Computed values

zinc-blende GaAs (F-43m), As_Ga-Be_Ga, q = +1 | DFT (r2SCAN) | Bader charge of As (one atom 4.3 Å from the defect's centre) -0.43 e | Bader charge of Ga (mean over 2 atoms 4.4 Å from the defect's centre) 0.67 e | Bader charge of Ga (mean over 2 atoms 5.2 Å from the defect's centre) 0.67 e | Bader charge of Ga (mean over 2 atoms 5.3 Å from the defect's centre) 0.66 e | Bader charge of Ga (one atom 5.9 Å from the defect's centre) 0.67 e | Bader charge of Ga (one atom 6.1 Å from the defect's centre) 0.66 e
zinc-blende AlAs (F-43m), C_As-V_As, charge +2, atom: As with 4 Al at 2.39 to 2.50 Å, 4.1 Å from the defect | DFT (r2SCAN) | Bader charge of As (ground state) -1.99 e | change in the Bader charge of As (from the perfect crystal) 0.00 e